First-principles data

crystal & symmetry & case & functional & remark & result \\
\hline
Li3CrO4 & Pmn21 & neutral O vacancy (site 3 of 3), 32-atom cell & PBEsol & - & M$_{tot}$ per cell 5.998 μ_B \\
barium iron sulfide BaFe$_2$S$_4$ & P6$_3$ & Co substituting for Fe, 1 in 8 & PBE & - & M$_{tot}$ per cell 1 μ_B; highest spin magnetic moment among all atomic sites 2.692 μ_B \\
TaRuSb & F-43m & Mn substituting for Ru, 1 in 8 & PBEsol & doubtful: the moment doesn't fit the electron count, so bands are partly filled on this k-mesh & M$_{tot}$ per cell 0.642 μ_B; highest spin magnetic moment among all atomic sites 0.451 μ_B \\
zirconium cobalt bismuth antimonide Zr$_4$Co$_4$BiSb$_3$ & P$\bar{4}$3m & neutral Zr antisite on the Co site, 24-atom cell & rSCAN & doubtful & M$_{tot}$ per cell 4.999 μ_B \\
lead fluoride PbF$_2$ & Fm$\bar{3}$m & Ag substituting for Pb, 1 in 8 & r2SCAN & - & M$_{tot}$ per cell 1 μ_B; highest spin magnetic moment among all atomic sites 0.248 μ_B \\
Al$_4$GeO$_8$ & C2/m & neutral Al interstitial, 26-atom cell & r2SCAN & - & M$_{tot}$ per cell 1 μ_B; highest spin magnetic moment among all atomic sites 0.149 μ_B \\
InSb-I & - & neutral Sb antisite on the In site, 32-atom cell & PBE0 & - & M$_{tot}$ per cell 0.000 μ_B; highest spin magnetic moment among all atomic sites 0.000 μ_B \\
SbAsO$_4$ & - & N substituting for O (site 3 of 3) in a sheet, 1 in 16 & r2SCAN & - & M$_{tot}$ per cell 1 μ_B; highest spin magnetic moment among all atomic sites 0.605 μ_B \\
ordered Ge$_{0.5}$Si$_{2.5}$N$_4$ & I$\bar{4}$ & neutral Si vacancy (site 1 of 2), 28-atom cell & SCAN & - & M$_{tot}$ per cell 4 μ_B; highest spin magnetic moment among all atomic sites 0.551 μ_B \\
YOI & - & F substituting for O in a sheet, 1 in 8 & PBE & doubtful & M$_{tot}$ per cell 0.000 μ_B; highest spin magnetic moment among all atomic sites 0.000 μ_B \\
ordered Al$_{0.875}$In$_{0.125}$P$_{0.75}$As$_{0.25}$ & C2 & Ru substituting for Al (site 4 of 4), 1 in 14 & r2SCAN & doubtful & M$_{tot}$ per cell 1 μ_B; highest spin magnetic moment among all atomic sites 0.472 μ_B \\
ordered Hf$_{1.5}$Zr$_{1.5}$N$_2$O$_3$ & Cm & neutral Zr vacancy (site 3 of 3), 32-atom cell & LDA & - & M$_{tot}$ per cell 4 μ_B; highest spin magnetic moment among all atomic sites 1.085 μ_B \\
Ca$_6$PBiCl$_6$ & P4/mmm & neutral P antisite on the Cl site (site 3 of 3), 28-atom cell & PBE+D3(BJ) & doubtful: the moment doesn't fit the electron count, so bands are partly filled on this k-mesh & M$_{tot}$ per cell 1.511 μ_B; highest spin magnetic moment among all atomic sites 1.305 μ_B \\
BaAgAs & P63/mmc & neutral As vacancy, 24-atom cell & PBEsol & doubtful & M$_{tot}$ per cell 0.478 μ_B; highest spin magnetic moment among all atomic sites 0.019 μ_B \\
tantalum oxide Ta$_2$O$_5$ & Cmmm & W substituting for Ta, 25% W & r2SCAN & doubtful & M$_{tot}$ per cell 0.315 μ_B; highest spin magnetic moment among all atomic sites 0.236 μ_B \\
ordered Cd$_{0.5}$Zn$_{0.5}$S$_{0.5}$Se$_{0.5}$ & P3m1 & N substituting for S, under -1% of biaxial strain in the (0001) plane (on the ordered crystal's own axes), 1 in 9 & PBE+D3 & doubtful & M$_{tot}$ per cell 0.000 μ_B; highest spin magnetic moment among all atomic sites 0.000 μ_B \\
rhombohedral BiFeO$_3$ & R3c & P substituting for O, 1 in 18 & r²SCAN+rVV10 & - & M$_{tot}$ per cell 1 μ_B; highest spin magnetic moment among all atomic sites 3.748 μ_B \\
BAs & I$\bar{4}$m2 & neutral B antisite on the As site, under -0.8% of biaxial strain in the (001) plane, 32-atom cell & PBE & doubtful & M$_{tot}$ per cell 0.332 μ_B; highest spin magnetic moment among all atomic sites 0.010 μ_B \\
rock salt PbTe & Fm$\bar{3}$m & Bi substituting for Te, 1 in 16 & r²SCANh & - & M$_{tot}$ per cell 1 μ_B; highest spin magnetic moment among all atomic sites 0.336 μ_B \\
calcite-type ScBO$_3$ & - & N substituting for O, 8.33% N & PBE & - & M$_{tot}$ per cell 0.999 μ_B; highest spin magnetic moment among all atomic sites 0.530 μ_B \\
α-Ga$_2$O$_3$ & - & neutral Ga vacancy, 40-atom cell & RPBE & - & M$_{tot}$ per cell 3 μ_B; highest spin magnetic moment among all atomic sites 0.283 μ_B \\
Pb2SSe & P4/mmm & neutral Se-on-Pb antisite (next to 4 S and 2 Se), 32-atom cell & PBE & doubtful: the moment doesn't fit the electron count, so bands are partly filled on this k-mesh & M$_{tot}$ per cell 0.816 μ_B; highest spin magnetic moment among all atomic sites 0.426 μ_B \\
magnesium nickel oxide MgNiO$_2$ & R$\bar{3}$m & neutral H interstitial, 28-atom cell & PBEsol & - & M$_{tot}$ per cell 13 μ_B; highest spin magnetic moment among all atomic sites 1.522 μ_B \\
ordered Mg$_{0.5}$Zn$_{0.5}$O & Cm & neutral Mg vacancy (site 1 of 2), 36-atom cell & BLYP+D3 & - & M$_{tot}$ per cell 2 μ_B; highest spin magnetic moment among all atomic sites 0.363 μ_B \\